When NdNiO₃ (Pnma) is calculated with r2SCAN+U, the K0 is 168 GPa.

We ran r2SCAN on Ru2Al2Si (I4/mmm) and found that its formation energy from the elements is -0.67 eV per atom.

When ZnCo₂S₄ (Fd3̄m) is calculated with HSE06, the calculated bandgap is 1.73 eV.

When a neutral strontium vacancy in SrIr₂Si₂ (I4/mmm) is calculated with r2SCAN, the M_tot(with vacancy) − M_tot(pristine) is 0.00 μB.